Calculated properties

DFT (PBEsol) predicts that Pd5In7 (No. 107) has a lowest optical phonon frequency at Γ (imaginary shown as negative) of 55.03 cm-1.

evGW0@r²SCAN predicts that RbLiCdS2 (No. 119) has a computed bandgap of 3.7 eV.

DFT (PBEsol) gives ZrRuIrAl (F-43m) a longitudinal sound velocity vl (polycrystalline) of 5.764 km/s, a polycrystalline shear wave velocity of 3.147 km/s and an elastic-constant Debye temperature TD of 421.1 K.

DFT (PBEsol) gives ordered CdS0.5Se0.25Te0.25 (No. 160) a second-order elastic constant C44 of 13.02 GPa, a Poisson's ratio from the Hill-averaged bulk and shear moduli of 0.365, a longitudinal sound velocity vl (polycrystalline) of 3.666 km/s, a polycrystalline shear wave velocity of 1.688 km/s and an elastic-constant Debye temperature TD of 187.0 K.

DFT (PBEsol) gives YCu2Si (No. 194) a lowest optical phonon frequency at Γ (imaginary shown as negative) of 104.2 cm-1, a phonon-limited basal-plane resistivity at 300 K of 21.70 micro-ohm cm, a c-axis electron-phonon resistivity at 300 K of 66.23 micro-ohm cm, an e-ph coupling constant of 0.591 and an electron MFP at 300 K of 6.053 nm.

SCAN gives Si2GeSn (P3m1) (at 1.5 GPa) a mean atomic volume of 23 Å³ per atom.

HSEsol+SOC predicts that Ta2Al (I4/mmm) has a mean atomic volume of 17 Å³ per atom.

r²SCAN+D3(BJ) predicts that Ba2ScAuO6 (No. 225) (remark: without LO-TO splitting) has a top zone-centre optical mode of 727 cm-1.